Within TASK, W on Ga's site with added H near the interface of amorphous SiO2 on β-Ga2O3(-201) (2.6 Å inside β-phase Ga2O3 from interface #1) (remark: one site in one model; shallow levels aren't counted; includes a wider rearrangement of the stack; its depth differs with its charge) is found to have a favored defect charge state with the Fermi level at EV of β-Ga2O3 of 4 e and a thermodynamically stable charge state with Fermi level at the conduction band edge of β-Ga2O3 of 0.00 e.